Computed values

r2SCAN+U predicts that the (01-12) face of In3CrF6 (R-3, No. 148) (terminated by In over F, from the bulk band edges) has a conduction band minimum below the vacuum level of 3.32 eV. r2SCAN meta-GGA gives the (10-1) face of CsSi(P2O7)F (P2_1, No. 4) (terminated by F over Si, O and CsO2, from the bulk band edges) a conduction band minimum below the vacuum level of 1.32 eV. r2SCAN meta-GGA gives the (10-10) face of CuAuGa2O4 (P-6m2, No. 187) (terminated by CuO2 over 2 Ga, from the bulk band edges) a conduction band minimum below the vacuum level of 4.43 eV. HSE06 hybrid DFT gives the (001) face of MnGa2Se4 (P-42m, No. 111) (terminated by half a plane of Mn over 2 Se, from the bulk band edges) a conduction band minimum below the vacuum level of 4.74 eV.